## RbScO₂ (R-3m)
DFT-r2SCAN results
effective mass of electrons: 0.64 m₀

## Ca₂PbMgTe₄ (P2/m)
r2SCAN+rVV10 results
effective mass of electrons: 0.36 m₀

## Mg₂SnSiP₄ (I-4)
DFT-r2SCAN results
effective mass of electrons: 0.58 m₀

## C₂₀H₂₄Cd₂Cl₄N₂O₄ (P-1)
r2SCAN+rVV10 results
effective mass of electrons: 10.00 m₀

## BaTcO₄Cl (C2/m)
DFT-r2SCAN results
effective mass of electrons: 5.80 m₀

## C₁₅H₁₈Cl₂O₃ (P-1)
r2SCAN+rVV10 results
effective mass of electrons: 4.00 m₀

## CaMn₂As₂ (P-3m1)
DFT-r2SCAN results
effective mass of electrons: 1.00 m₀

## Ag₂PdCl₆ (Pnnm)
DFT-r2SCAN results
effective mass of electrons: 4.50 m₀